Computed values

SevenNet-0+D3(BJ) (machine-learned potential) run on ScKTe2 (space group #166) finished: frequency of the lowest Γ-point optical mode (negative values denote imaginary frequencies) = 77.36 cm^-1
LDA run on Lu2C3N6 (space group #167), +0.8% uniaxial strain along [1-100] finished: calculated direct gap Eg,dir = 3.971 eV
r2SCAN run on RuMoSi (space group #107) finished: electrical resistivity at 300 K = 36.3 micro-ohm cm
SevenNet-l3i5 (machine-learned potential) run on Ir7Ti (space group #225) finished: frequency of the lowest Γ-point optical mode (negative values denote imaginary frequencies) = 71.52 cm^-1